Calculated properties

Compound & Space group & Theory & Density of states within about 0.4 eV of the Fermi energy [states/eV per atom] \\
\hline
In$_3$Au$_3$PdSn$_2$ & P3m1 & HSE12s & 0.297 \\